DFT results

| crystal | system | theory | mean Bader charge on 3 O atoms at 1.9 Å from the defect centre [e] | mean Bader charge on 2 O atoms at 2.6 Å from the defect centre [e] | QTAIM charge of a single O atom 2.7 Å away from the defect centre [e] | mean Bader charge on 2 Al atoms at 2.9 Å from the defect centre [e] | mean Bader charge on 3 O atoms at 3.1 Å from the defect centre [e] | mean Bader charge on 3 Al atoms at 3.1 Å from the defect centre [e] |
|---|---|---|---|---|---|---|---|---|
| sapphire (aluminum(III) oxide) | Ga–Zr defect pair (Ga(Al)–Zr(Al)), charge -1 | r2SCAN | -1.55 | -1.59 | -1.59 | 2.52 | -1.62 | 2.52 |